Simulation summary

According to rVV10, Cl substituting for S (site 1 of 3) in PdNb2S6 (C2/m) (8.33% Cl) has a D(E) averaged from about 0.4 eV below to about 0.4 eV above E_F of 0.242 states/eV per atom.
According to GW (G0W0 from r2SCAN), ZrPtS3Te (P3m1) (remark: doubtful) has a calculated widest DOS gap near the Fermi level E_F of 0.720 eV and a calculated occupied-unoccupied gap of 0.720 eV.
At the GW (G0W0 from r2SCAN) level, CsSiTe3 (Cc) shows a calculated widest DOS gap near the Fermi level E_F of 2.518 eV and a calculated occupied-unoccupied gap of 2.518 eV.
At the DFT-LDA level, In-site Mg (Mg_In) (next to 1 As and 3 Sb) in ordered In0.5Al0.5As0.5Sb0.5 (P3m1) (site fraction 1/8) (remark: doubtful) shows a M_tot per cell of 0.003 μ_B and a largest local spin magnetic moment μ_spin of 0.001 μ_B.
At the PET-OMat-S (machine-learned potential) level, C-site B (B_C) (next to 2 Ti and 4 Zr) in ZrTi2C3 (I4/mmm) (site fraction 1/15) shows an energy of substitution of 1.30 eV.
According to DFT (PBEsol), a (100)-oriented TaSiP surface (P4/nmm) (slab thickness = 10.2 Å) has a surface formation energy of 2.22 J/m².
According to DFT-LDA, Sc3URe8 (P3m1) has a calculated E_g of 0.00 eV.
According to r2SCAN+D3(BJ)-ATM, a neutral vanadium vacancy defect (Va_V) in TaNb2VN4 (P3m1) (32-atom supercell, referenced to the pure elements) has an E_f of 4.22 eV.
At the r2SCAN meta-GGA level, As substituting for Si (next to 3 Pd, 1 Si and 5 Ti) in Ti2PdSi2 (C2/m) (1 in 12) shows an a of 9.958 Å, a unit-cell edge length b of 3.799 Å, a cell parameter along the c axis of 9.073 Å, an average of the 9 shortest interatomic distances from the doping site of 2.597 Å and a ΔV/V (per-atom volumes) of 0.675 %.
According to DFT (PBEsol), La substituting for Ba (10-fold site) in BaIrO3 (C2/c) (1 in 6) has a D(E) averaged from about 0.4 eV below to about 0.4 eV above E_F of 0.576 states/eV per atom.
At the HSE06+D3(BJ) level, Hf2Nb2Se3STe4 (P1) (remark: doubtful: it includes the strain energy of another functional's geometry) shows a mixing enthalpy with respect to Cm HfNbSe2Te2 and Cm HfNbS2Te2 of 5.105 meV per atom.
At the mBEEF level, ScURe4 (P63mc) (remark: doubtful: it includes the strain energy of another functional's geometry) shows a mixing enthalpy with respect to P63/mmc URe2 and P63/mmc ScRe2 of 94.91 meV per atom.
At the r2SCANh level, a neutral native Sn interstitial (Sn_i) in Na2SnBr4 (Cmmm) (28-atom simulation cell) shows a calculated widest DOS gap near the Fermi level E_F of 1.845 eV and a calculated occupied-unoccupied gap of 1.240 eV.
At the MACE-MPA-0 (machine-learned potential) level, Ti2MnIn (P4/mmm) (remark: doubtful: it relaxed to a cell whose proportions differ from the given one's by over 8%) shows an elastic constant C44 of 28.63 GPa, a VRH Poisson's ratio of 0.356, a longitudinal wave velocity of the polycrystalline aggregate of 4.602 km/s, a v_t (polycrystal) of 2.174 km/s and a θ_D^el of 288.1 K.
According to HSE06 hybrid DFT, BaCaSnAsP (Cmc21) has a mean bond length at the P site for 3-fold coordination of 2.738 Å.
According to HSE06 hybrid DFT, a (100)-oriented Hf2TiNbN4 surface (I-4m2) (slab thickness = 4.4 Å) (remark: doubtful: it includes the strain energy of another functional's geometry) has a surface formation energy of 1.37 J/m².
According to DFT-LDA, a neutral Sn vacancy defect (v_Sn) (next to 1 Si and 3 Sn) in ordered Sn0.375Si0.625 (P3m1) (32-atom simulation cell) has a D(E) averaged from about 0.4 eV below to about 0.4 eV above E_F of 0.245 states/eV per atom.
According to r2SCAN meta-GGA, a neutral N vacancy (2-fold site) in RbLaSiC4N8 (I-4) (30-atom cell, from the pure elements) has an E_f of 3.31 eV.
According to r2SCAN+rVV10, Nb substituting for Hf (13-fold site) in Hf6RhSn2 (P-62m) (1 in 18) has an energy of substitution of 0.46 eV.
According to MS0, Br substituting for S (site 3 of 3) in HfZrS3Te (P-3m1) (1 in 18) (remark: doubtful: it includes the strain energy of another functional's geometry) has an energy of substitution of 0.44 eV.
At the rev-vdW-DF2 level, a sheet of In3GaSe4 (Pm) (1 layer) shows an effective mass of electrons of 0.17 m₀.
At the LAK level, a sheet of TaSe2H (R3m) (1 monolayer) (remark: doubtful: it includes the strain energy of another functional's geometry) shows an enthalpy of formation of -0.73 eV per atom.
According to HSE06 hybrid DFT, Mg3CrN4 (C2/m) has a volume per atom of 11.5 Å³/atom.
According to DFT (PBEsol), a neutral Cu vacancy in Pd5Au2Cu (I4/mmm) (32-atom cell, from the pure elements) has an E_f of 1.34 eV.